| compound | case | functional | local moment μ_Cu (within atomic spheres, t = 132.06 fs) [μ_B] | local moment μ_Cu (within atomic spheres, t = 184.88 fs) [μ_B] |
|---|---|---|---|---|
| initially bare Cu(111), then modified (added H: 4.6 per nm²) | recoil ejection of Cu from the surface, kick along the outward normal to the Cu atom, which has 9 Cu-Cu and 2 Cu-H bonds to the surface and lies 0.91 Å below the highest atom, 0.66 nm² cell at 0 K, one trajectory after a recoil of 5.359 eV | r²SCAN molecular dynamics | 0.22 | 0.30 |